DFT results

Task: estimate the rev-vdW-DF2 result for an antiparallel PtSe₂ homobilayer with the stacking sequence AbC AcB (under a vertical pressure of 4 GPa, sites lettered from the bottom, anions in capitals) (remark: not checked against measurements).
Answer: VBM relative to the vacuum level above -5.028 eV and conduction band minimum relative to the top vacuum level -4.707 eV

Task: estimate the HSE06 on r2SCAN+rVV10 geometries result for a 5-layer stack of GaSe in AbbA BccB AbbA BccB AbbA stacking (sites lettered from the bottom, anions in capitals) (remark: not checked against measurements).
Answer: E_VBM(Γ) − E_vac (top side) -5.661 eV, layer 1 contribution to the VBM (layers counted from the bottom) 8 %, layer 2 contribution to the VBM (layers counted from the bottom) 25 %, layer 3 contribution to the VBM (layers counted from the bottom) 33 %, layer 4 contribution to the VBM (layers counted from the bottom) 25 % and layer 5 contribution to the VBM (layers counted from the bottom) 8 %

Task: estimate the rev-vdW-DF2 with spin-orbit coupling result for the AbA BcB stacking state of parallel-aligned bilayer H-MoTe₂ (at -4% biaxial strain, sites lettered from the bottom, anions in capitals) (remark: not checked against measurements).
Answer: valence band maximum relative to the vacuum above (at 0.06 of the way from M to K) -4.735 eV, layer 1 contribution to the VBM (layers counted from the bottom) 36 %, layer 2 contribution to the VBM (layers counted from the bottom) 64 %, conduction-band minimum (CBM) located 0.61 of the way from Γ to K, measured from the upper-surface vacuum level -4.080 eV, projected weight of the lowest-energy conduction band state on layer 1 from the bottom 56 % and projected weight of the lowest-energy conduction band state on layer 2 from the bottom 44 %

Task: estimate the r2SCAN+rVV10 result for an AbC AbC-stacked parallel SnSe₂-on-ZrSe₂ heterobilayer (sites lettered from the bottom, anions in capitals, strained to a common lattice) (remark: not checked against measurements).
Answer: E_VBM(Γ) − E_vac (top side) -6.049 eV, layer 1 contribution to the VBM (layers counted from the bottom) 98 %, layer 2 contribution to the VBM (layers counted from the bottom) 2 %, CBM energy at the M point referenced to the top-surface vacuum level -5.306 eV, projected weight of the lowest-energy conduction band state on layer 1 from the bottom 50 % and projected weight of the lowest-energy conduction band state on layer 2 from the bottom 50 %

Task: estimate the r2SCAN+rVV10 result for 3R-stacked bilayer MoS₂ (AbA BcB) (under a vertical pressure of 8 GPa, sites lettered from the bottom, anions in capitals) (remark: not checked against measurements).
Answer: E_VBM(Γ) − E_vac (top side) -5.299 eV, layer 1 contribution to the VBM (layers counted from the bottom) 45 %, layer 2 contribution to the VBM (layers counted from the bottom) 55 %, EC(K) − E_vac,top -4.602 eV, projected weight of the lowest-energy conduction band state on layer 1 from the bottom 100 % and projected weight of the lowest-energy conduction band state on layer 2 from the bottom 0.00 %

Task: estimate the r2SCAN result for SnS-structured monolayer GeSe (at +4% biaxial strain, relaxed from a polar start) (remark: not checked against measurements).
Answer: VBM relative to the vacuum level above -5.312 eV and conduction band minimum relative to the top vacuum level -3.439 eV

Task: estimate the HSE06 on r2SCAN+rVV10 geometries result for a bilayer of α-In2Se3-type In2S3 (fourfold side up) on α-In2Se3-type In2S3 (fourfold side down) in AbBcA CaBbC stacking (sites lettered from the bottom, anions in capitals) (remark: not checked against measurements).
Answer: VB maximum position w.r.t. the vacuum above the slab (at 0.36 of the Γ→K segment) -6.009 eV, layer 1 contribution to the VBM (layers counted from the bottom) 50 %, layer 2 contribution to the VBM (layers counted from the bottom) 50 %, E_CBM at Γ w.r.t. the vacuum above the top surface -4.059 eV, projected weight of the lowest-energy conduction band state on layer 1 from the bottom 50 % and projected weight of the lowest-energy conduction band state on layer 2 from the bottom 50 %

Q: What does rev-vdW-DF2 with spin-orbit coupling give for an antiparallel bilayer of PtS2 on GaS in AbbA CbA stacking (sites lettered from the bottom, anions in capitals, strained to a common lattice) (remark: not checked against measurements)?
A: The VB maximum position w.r.t. the vacuum above the slab (at 0.27 of the Γ→K segment) is -6.163 eV, the layer 1 contribution to the VBM (layers counted from the bottom) is 37 %, the layer 2 contribution to the VBM (layers counted from the bottom) is 63 %, the conduction band edge at a fraction 0.46 of the Γ→M path, referenced to the vacuum level above the slab is -4.797 eV, the projected weight of the lowest-energy conduction band state on layer 1 from the bottom is 4 % and the projected weight of the lowest-energy conduction band state on layer 2 from the bottom is 96 %.

Task: estimate the r2SCAN+rVV10 result for a 4-layer stack of WS2 in AbA BaB AcA CaC stacking (sites lettered from the bottom, anions in capitals) (remark: not checked against measurements).
Answer: E_VBM(Γ) − E_vac (top side) -5.377 eV, layer 1 contribution to the VBM (layers counted from the bottom) 7 %, layer 2 contribution to the VBM (layers counted from the bottom) 34 %, layer 3 contribution to the VBM (layers counted from the bottom) 46 %, layer 4 contribution to the VBM (layers counted from the bottom) 14 % and conduction-band minimum (CBM) located 0.53 of the way from Γ to K, measured from the upper-surface vacuum level -4.093 eV

Task: estimate the rev-vdW-DF2 result for a parallel bilayer of CdI2-type CaCl2 on InSe in AbbA CaB stacking (sites lettered from the bottom, anions in capitals, strained to a common lattice) (remark: not checked against measurements).
Answer: VBM relative to the vacuum level above -6.080 eV and conduction band minimum relative to the top vacuum level -4.618 eV

Q: What does r2SCAN+rVV10 give for single-layer BN stacked on polar single-layer CuBiP₂Se₆ (√7×√7 on 1×1 cells, rotated by 19°, the polar layer strained to fit, the polar layer's dipole towards BN, which lies on its side with the Cu) (remark: not checked against measurements)?
A: The valence band maximum relative to the vacuum above (at 0.50 of the way from Γ to M in the supercell's folded zone) is -5.599 eV, the layer 1 contribution to the VBM (layers counted from the bottom) is 100 %, the layer 2 contribution to the VBM (layers counted from the bottom) is 0.00 %, the EC(supercell Γ) − E_vac(top) is -3.952 eV, the projected weight of the lowest-energy conduction band state on layer 1 from the bottom is 99 % and the projected weight of the lowest-energy conduction band state on layer 2 from the bottom is 1 %.

Task: estimate the rev-vdW-DF2 with spin-orbit coupling result for 3R-stacked bilayer WSe₂ (AbA BcB) (at +4% biaxial strain, sites lettered from the bottom, anions in capitals) (remark: not checked against measurements).
Answer: E_VBM(Γ) − E_vac (top side) -5.037 eV, layer 1 contribution to the VBM (layers counted from the bottom) 45 %, layer 2 contribution to the VBM (layers counted from the bottom) 55 %, EC(K) − E_vac,top -4.420 eV, projected weight of the lowest-energy conduction band state on layer 1 from the bottom 100 % and projected weight of the lowest-energy conduction band state on layer 2 from the bottom 0.00 %